[hybrid DFT (HSE06)] CeCuHf₂N₄ [Cmcm, no. 63], +0.8% equibiaxial strain in (001): net magnetization = 0.1 μB/atom
[hybrid DFT (HSE06)] Ta₂MnS₂Se₄ [P3m1, no. 156], moments aligned ferromagnetically: net magnetization = 0.5 μB/atom
[DFT-PBEsol] Mn₄CoAl₅ [P4/mmm, no. 123], ε_biax = +1% in the (001) plane, all other strains zero: net magnetization = 0.9 μB/atom
[DFT-PBEsol] ReFe₂Si [Fm-3m, no. 225]: net magnetization = 0.7 μB/atom
[DFT-PBEsol] Hf2Mn3Ir [R-3m], spins up-up-down: net magnetization = 0.3 μB/atom
[BLYP] Co₇AgCuSn₃ [Imm2, no. 44]: net magnetization = 0.7 μB/atom
[HSEsol] Ag₃RhCo₆ [P3m1, no. 156]: net magnetization = 1.3 μB/atom
[DFT (r2SCAN)] MgCr₂TaO₆ [R3, no. 146], in the unit cell of MgV₂TaO₆: net magnetization = 0.7 μB/atom
[r2SCAN+D3(BJ)] PdNO₂F₆ [Cmmm, no. 65]: net magnetization = 0.1 μB/atom
[hybrid DFT (HSE06)] CoCu [Pm-3m, no. 221]: net magnetization = 1.1 μB/atom
[MN15-L] CrPt2In [P4/mmm]: net magnetization = 0.0 μB/atom
[PBEsol+SOC] RbLiRhF₆ [P312, no. 149]: net magnetization = 0.1 μB/atom
[DFT-PBEsol] NbCrF6 [P4/mmm], on the lattice of NbMoF6: net magnetization = 0.5 μB/atom
[DFT-PBEsol] Co3AgNi4 [P4/mmm]: net magnetization = 0.9 μB/atom
[hybrid DFT (HSE06)] lanthanum iron oxide (LaFeO₃) [P4/mbm, no. 127]: net magnetization = 1.0 μB/atom; vs experiment: LaFeO3 (orthorhombic perovskite, Pnma): saturation moment per atom 0.0088 μB (single crystal, in a saturating field, weak ferromagnetic moment of canted antiferromagnet)
[rVV10+SOC] oxygen (O) [P4₁2₁2, no. 92]: net magnetization = 1.0 μB/atom
[DFT-PBEsol] Ti₃Cu₄ [I4/mmm, no. 139]: net magnetization = 0.0 μB/atom
[AM05] NbCo₅ [Cmmm, no. 65], moments aligned ferromagnetically: net magnetization = 0.7 μB/atom
[DFT (r2SCAN)] ScMn2Al5 [I4/mmm], +0.8% biaxial strain in the (001) plane: net magnetization = 0.0 μB/atom
[DFT (LDA)] Fe₅Pt₃ [P4/mmm, no. 123]: net magnetization = 1.8 μB/atom
[DFT-PBEsol] Np₃Se₄ [I-43d, no. 220], +1.2% [001] uniaxial strain: net magnetization = 1.9 μB/atom
[DFT-PBEsol] cubic Laves phase TaCo₂: net magnetization = 0.2 μB/atom
[DFT-PBEsol] FeCo₂Ni₉ [P4/mmm, no. 123]: net magnetization = 1.0 μB/atom
[DFT-PBEsol] Fe4PtNi [P6/mmm], +2% biaxial strain in the (0001) plane, other dimensions held: net magnetization = 1.5 μB/atom
[DFT (r2SCAN)] pentavanadium octasulfide (V₅S₈) [C2/m, no. 12], ε_biax = +1.5% in the (100) plane, all other strains zero: net magnetization = 0.7 μB/atom
[DFT-PBEsol] MgMnPt₂N [P4/mmm, no. 123] (remark: not the ground state; doubtful): net magnetization = 0.6 μB/atom
[DFT-PBEsol] Ce₂FeGe₄ [Amm2, no. 38], ε = +2% along [100], all other strain components zero: net magnetization = 0.1 μB/atom
[MGGAC] V₅MnFe₄ [P4/mmm, no. 123], -1.5% equibiaxial strain in (001) (remark: doubtful): net magnetization = 0.3 μB/atom
[hybrid DFT (HSE06)] VS [F-43m]: net magnetization = 1.2 μB/atom
[PBEsol+SOC] TaMn₂Ga [P4/mmm, no. 123]: net magnetization = 0.5 μB/atom
[DFT (LDA)] Sr₂Co₃Ag₄ [Fmmm, no. 69] (remark: not the ground state): net magnetization = 0.4 μB/atom
[DFT-PBEsol] Co7Ag [Fm-3m]: net magnetization = 1.4 μB/atom